The (110) surface of fluorite-type PtSn2 (Fm-3m) (11.4 Å film) was studied in DFT-LDA, where its work function equals 4.71 eV.

Within AM05, Sc3Au3ZnSn2 (Amm2) (remark: doubtful: it includes the strain energy of another functional's geometry) is found to have an energy of mixing from ScAuSn and ScAuZn in the P-62m structure of -39.51 meV/atom.

Within HLE17, the (1 1 0) surface plane of HgZnSSe (P222_1) (t_film = 4.1 Å) is found to have an ionization energy of 7.26 eV.

Within DFT-LDA, Y3Ir2RhZn3 (P-62m) (remark: doubtful: it includes the strain energy of another functional's geometry) is found to have an energy of formation of -0.68 eV/atom.

Tellurium at the chlorine position in Cs2TlTiCl6 (R-3) (1/18 substitution) was studied in TASK, where its net spin moment of the cell equals 2 μB and its largest spin moment on one atom equals 0.973 μB.

Within r2SCANh, tetragonal perovskite SrHfO3 is found to have a theoretical widest gap near the Fermi level of 5.494 eV and a theoretical gap between filled and empty levels of 5.494 eV. In the lab, SrHfO3 (cubic perovskite, Pm-3m) shows a band gap of 6.1 eV.

The (1 0 0) surface plane of MgSeO4 (I-4) (t_film = 8.1 Å) was studied in HSE, where its theoretical smallest direct gap equals 5.904 eV.

Fe3Ir (R-3m) was studied in GGA-PBEsol, where its density of states within about 0.4 eV of the Fermi level equals 0.871 states/eV per atom, its spin polarisation near the Fermi level equals -2.20 % and its largest spin moment on one atom equals 2.661 μB.

Within PET-MAD-S 1.6 (machine-learned potential), the (11-20) surface plane of KLaSSe (R3m) (t_film = 4.3 Å) is found to have a surface energy of 0.58 J/m2.

Within HSE, the (1 0 0) surface plane of PdCu8 (I4/mmm) (t_film = 3.8 Å) (remark: doubtful: the k-mesh, or the interpolation on it, may be too coarse) is found to have a work function of 4.29 eV.

MgSnGe2O6 (R3) was studied in r2SCAN+rVV10, where its volume equals 13.6 Å³/atom.

Within HSE, Nb2Mo8CuPtAl4 (Cm) is found to have a density of states within about 0.4 eV of the Fermi level of 0.420 states/eV per atom.

Within MS-B86bl, a neutral vacant hafnium site in HfFePd6 (P6_3/mmc) (32-atom simulation cell, with respect to the elemental phases) (remark: doubtful: it includes the strain energy of another functional's geometry) is found to have a defect formation energy of 4.84 eV.

Yttrium at the neptunium position in NpIn3 (Pm-3m) (1/8 substitution) was studied in HSE06+SOC (remark: doubtful: the moment doesn't fit the electron count, so bands are partly filled on this k-mesh), where its theoretical widest gap near the Fermi level equals 0.867 eV, its net spin moment of the cell equals 3.661 μB, its largest spin moment on one atom equals 3.537 μB and its largest orbital moment on one atom, in size equals 5.156 μB.

Fe5CoPd2Pt2 (Pmm2) was studied in GGA-PBEsol, where its volume equals 12.9 Å³/atom.

Within MACE-MPA-0 (machine-learned potential), HfTiMoCu (P4mm) is found to have a volume of 16.5 Å³/atom.

Within MACE-MPA-0 (machine-learned potential), Ru2Ni3AlSi4 (Cmmm) is found to have a highest zone-centre vibration of the computed cell of 336.4 cm⁻¹.

Within r²SCAN, Nb5Pt4Cu (P4/mmm) is found to have an energy of formation of -0.53 eV/atom.

GeSi2 (I4_1/amd) was studied in GGA-PBEsol, where its theoretical widest gap near the Fermi level equals 0.361 eV and its theoretical gap between filled and empty levels equals 0.361 eV.

A film, in (010) orientation, of CaIr2B2 (slab thickness of about 9 Å) was studied in HSE, where its density of states within about 0.2 eV of the Fermi level equals 0.281 states/eV per atom.

The (11-20) surface plane of CsLiTlBi (R3m) (t_film = 9.8 Å) was studied in BEEF-vdW, where its theoretical band gap equals 0.48 eV.

Neutral antisite tellurium on the sulfur sublattice in ordered MgS0.25Te0.75 (Pmm2) (32-atom simulation cell, with respect to the elemental phases) was studied in mBEEF, where its defect formation energy equals 1.03 eV.

Within PBEsol+SOC, FeRhPdZn (F-43m) is found to have a net moment of 0.99 μB/atom.

Within r2SCAN+rVV10, mercury at the indium position in LaNi2In (Pmma) (1/8 substitution) is found to have a density of states within about 0.4 eV of the Fermi level of 0.645 states/eV per atom.

Gold at the mercury position (site 1 of 3) in Ag4Hg3Sn2Se9 (P1) (1/6 substitution) was studied in GGA-PBEsol, where its substitution energy equals 0.79 eV.

Within GGA-PBEsol, CaPt3B (P-6m2) is found to have a density of states within about 0.4 eV of the Fermi level of 0.217 states/eV per atom.

The (1 1 0) surface plane of RuIrCuAl (P4mm) (t_film = 10.1 Å) was studied in r²SCAN, where its mean distance to the nearest neighbour equals 2.478 Å, its distance between the film's outermost nuclei equals 8.491 Å and its shortest distance between two atoms equals 2.383 Å.

A neutral vacant calcium site in Ca2Sc2Sb2P (I4/mmm) (cell size N_atoms = 35) was studied in r²SCAN, where its density of states within about 0.4 eV of the Fermi level equals 0.475 states/eV per atom.

Within r²SCAN, V2Zn3HgGa2 (Fmmm) is found to have a transverse speed of sound in a polycrystal of 2.811 km/s and an elastic Debye temperature of 379.9 K.

K2PbZrTe4 (P2/m) was studied in r²SCAN, where its lattice constant a equals 7.934 Å, its lattice constant b equals 4.424 Å and its lattice constant c equals 8.451 Å.

Within PET-OMAD-S (machine-learned potential), the (010) surface of Nb3B4 (Immm) (6.6 Å film) is found to have a surface energy of 3.54 J/m2.

Within HSE, a neutral W-on-Zn antisite in W2Ir3Zn (P4/mmm) (24-atom cell) is found to have a density of states within about 0.4 eV of the Fermi level of 0.254 states/eV per atom.